DFT results

| Formula | Symmetry | Case | Method | Remark | Result |
|---|---|---|---|---|---|
| 4H-SiC(0001) with 1 ML of OH atop the surface Si atoms | - | band of the bend of OH bonded to Si (3 modes per cell) at the reacting site before the step O-H* + SiMe3(NMe2) → O-SiMe3* + HNMe2, 1.0 nm² cell | r2SCAN+rVV10 | an idealized termination | harmonic wavenumber of the band's lowest mode 993 cm-1; harmonic wavenumber of the band's highest mode 1025 cm-1 |
| Al atom occupying an interfacial Si site in the CoSi₂(111)/3C-SiC(111) coincidence structure (both slabs Si-terminated) | - | one solute atom per 1.10 nm², matched at 9:13 surface cells, rotated by 13.9°, SiC strained by 1.5% and 1.5% | r2SCAN meta-GGA | this method missed its lab check; an idealized interface, with no sites tried inside the SiC | Rice-Wang change in the work of separation per solute atom (negative if embrittling) (solute on the CoSi2 fracture surface) 0.30 eV; change in the work of separation per area (solute on the CoSi2 fracture surface) 0.04 J/m² |
| cyclo[CH(SiI2)CHCHCHCH] adsorbed on Ru/Si-terminated CsCl-type RuSi(110) | - | - | r2SCAN+rVV10//rev-vdW-DF2 | the same calculation in rev-vdW-DF2 missed its lab check | formation energy (against HI(g), SiH4(g), CH4(g) and H2(g)) 2.38 eV |
| the gas-phase ion-pair formation e⁻ + Ru(PF3)4 → Ru(PF3)3⁺ + PF3⁻ + e⁻ | - | - | PBE0-D3(BJ)//ωB97X-D3(BJ) | not checked against measurements | thermochemical threshold energy at 0 K 9.43 eV |
| gaseous BH2F | - | name: fluoroborane | binary-encounter-Bethe (BEB) theory on Hartree-Fock orbitals with an ωB97M-V threshold | not checked against measurements | total electron-impact ionization cross section at 15 eV 0.185 Å²; total electron-impact ionization cross section at 20 eV 0.673 Å²; total electron-impact ionization cross section at 30 eV 1.82 Å²; total electron-impact ionization cross section at 50 eV 2.90 Å²; total electron-impact ionization cross section at 70 eV 3.26 Å²; total electron-impact ionization cross section at 100 eV 3.34 Å² |
| clean RuAl(110) surface | - | C atom (bonded to 3 H and C; one of 2 alike) of intact adsorbed iPrOH, coverage 1.00 per nm² | PBEsol ΔSCF on r2SCAN+rVV10 geometries | not checked against measurements | core-level C 1s binding-energy shift (relative to C bonded to 3 H and C in gaseous iPrOH, after adding the adsorbate-free surface's work function) -1.05 eV |
| hexafluoroacetylacetone (enol) adsorbed on bare Ir(111) | - | coverage 0.98 per nm², intact | vdW-DF2 | the same calculation in r2SCAN+rVV10 missed its lab check | adsorption energy (negative if bound) -0.45 eV |
| Si(111), with one Cl on each top Si atom | - | etch step (*Si)3SiCl + HF(g) → (*Si)3SiF + HCl(g) (HF replacing Cl), 1.15 nm² cell | HSE06-D3(BJ)//r2SCAN+rVV10 with a ωB97M-V cluster correction | not checked against measurements | adsorption energy before reaction (negative if bound) -0.13 eV; reaction energy (from the separated reactants to the separated products) -0.12 eV; reaction energy (from the separated reactants to the adsorbed products, before desorption) -0.32 eV; desorption energy of the gaseous product 0.20 eV |
| a-InGaZnO₄ obtained at a quenching rate of 270 K ps⁻¹ | - | 24 Ga atoms, defect-free, quenched sample 4 | r2SCAN meta-GGA | not checked against measurements; a learned potential made the glass | standard deviation over atoms of the initial-state Ga 1s shift 0.20 eV; lowest initial-state Ga 1s binding-energy shift (relative to their mean) -0.32 eV; highest initial-state Ga 1s binding-energy shift (relative to their mean) 0.59 eV |
| surface decomposition of CH₃C(CH₂)CH₃* to CH₃C(CH)CH₃* + H* on the Si termination of TaSi₂(10-12) | - | - | r2SCAN+rVV10//rev-vdW-DF2 | the same calculation in rev-vdW-DF2 missed its lab check | activation barrier from the adsorbed reactant 0.83 eV; energy of the transition state relative to the gas-phase reactant -0.29 eV |
| RhH⁻ formation through loss of neutral PF₃ in DEA to gaseous RhH(PF₃) | - | - | ωB97M-V//ωB97X-D3(BJ) | not checked against measurements | thermochemical threshold energy at 0 K 1.13 eV |
| β-Si₃N₄ | #176 | osmium incorporated on the silicon sublattice, net spin 1 μB at charge +1 and 0 μB at charge 0 | HSE06 hybrid DFT | such energies were too low in their lab check | vertical emission energy if radiative (electron capture at charge +1) 3.56 eV; vertical photoionization energy (electron release from charge 0) 4.92 eV; vertical emission energy if radiative (hole capture at charge 0) 0.85 eV; vertical photoionization energy (hole release from charge +1) 2.21 eV |
| transfer of one acetylacetonate ligand from adsorbed Rh(acac)3 to the Rh(111) surface to leave adsorbed Rh(acac)2 | - | acac: acetylacetonate | r2SCAN+rVV10//rev-vdW-DF2 | this method puts whole depositions too far uphill; the slab's lower magnetic state isn't used | reaction energy (each species adsorbed separately) -1.54 eV |
| I41/amd TiO₂ (anatase) as a freestanding (001) slab 6 cation layers thick | - | 2×2 cell, with 1 × (O replaced by 2 Cl) on each face per 57 Å² cell | r2SCAN+rVV10 | not checked against measurements | mean bond length of O bound to 3 cations (at the surface) 1.95 Å; mean Bader charge of O bound to 3 cations (at the surface) -1.19 e |
| [Cu(C₃H₄N₂)₂(H₂O)₄]2+ cation in aqueous media | - | octahedral, doublet, ligand bound by 2 ring N, protonated at ring N ×2; ligand, in any protonation state: imidazole | B3LYP-D4/C-PCM with no outer waters | - | highest harmonic wavenumber 3846 cm-1 |
| gaseous IrCp(thf) | - | name: (cyclopentadienyl)(tetrahydrofuran)iridium | r2SCAN-D4//ωB97X-D3(BJ) | not checked against measurements; a ground state's spin is unsure | vertical ionization energy 5.50 eV; adiabatic ionization energy 5.27 eV; adiabatic electron affinity (the anion is in loosely held pieces) 0.33 eV; anion vertical detachment energy (the anion is in loosely held pieces) 1.59 eV |
| CH₃CH(CH₂)CH₃(a) → CH₃C(CH₂)CH₃(a) + H(a) on the Al-terminated (001) face of θ-CuAl₂ | - | - | rev-vdW-DF2 | - | C-H distance in the transition state (breaking bond) 1.97 Å; magnitude of the transition state's imaginary frequency (rigid slab) 201 cm-1; net Bader charge on the adsorbate in the transition state -0.87 e; zero-point correction to the forward barrier -0.16 eV |
| clean CuO(111) surface | - | reaction Cu* + 2 Hhfac(g) → Cu vacancy holding 2 H + Cu(hfac)2(g) at a top Cu atom (originally bonded to 3 O), 1.39 nm² cell | HSE06-D3(BJ)//r2SCAN+rVV10 | r2SCAN+rVV10 missed its lab check on which materials etch; another spin state is close in energy; r2SCAN+rVV10 distorts this crystal's cell | overall reaction energy per atom removed -0.87 eV |
| gas-phase dissociation Se(NMe2)(OH) → Se(OH) + NMe2 | - | - | r2SCAN-D4//ωB97X-D3(BJ) | not checked against measurements | bond dissociation energy at 0 K 2.07 eV |
| orthorhombic HfSi | #62 | silicon vacancy defect | r2SCAN meta-GGA | not checked against measurements | migration volume (along c) 11.0 Å³; Vineyard attempt frequency (along c) 9.3 THz; magnitude of the saddle's imaginary frequency (along c) 4.1 THz |
| free-standing (111) slab of polar orthorhombic (Pca21) HfO₂ with 3 cation layers | - | polar axis c, with 1 × (OH⁻ added on the positive face and H⁺ added on the negative face) per 45 Å² cell | HSE06 on r2SCAN+rVV10 geometries | this method missed its lab check; sensitive to the arrangement of H; the k-mesh can miss a band edge | ionisation energy (from the bulk band edge, polarization's positive face) 7.75 eV; ionisation energy (from the bulk band edge, polarization's negative face) 7.34 eV |
| polar orthorhombic (Pca21) Hf₀.₅Zr₀.₅O₂ with La on 12.5% of the cation sites and Ta on 12.5% of the cation sites | - | stress-free, one quasi-random Hf12Zr12La4Ta4O64 cell, uniform polarization reversal through the tetragonal structure | r2SCAN+rVV10 | this method missed its lab check; the polar phase is strongly distorted; real films switch at far lower fields | intrinsic coercive field from the path's steepest slope (forward) 6.7 MV/cm; intrinsic coercive field from the path's steepest slope (backward) 9.6 MV/cm |
| HfF₄(100) plus one HfF₄ unit | - | reaction Hf(NH3)* + 4 F* → HfF4(NH3)(g) at the added Hf atom (originally bonded to 6 F), 1.52 nm² cell | RPBE//r2SCAN+rVV10 | not checked against measurements | desorption energy of the etch product -0.14 eV |
| H/Pt(111) with 11.2 H atoms nm⁻² adsorbed on the originally clean surface | - | 0.80 nm² cell | RPBE//r2SCAN+rVV10 | r2SCAN+rVV10 missed its lab check on level shifts; r2SCAN+rVV10's magnetism here may be an artefact | work function 5.09 eV; change in work function from the unmodified surface -0.41 eV |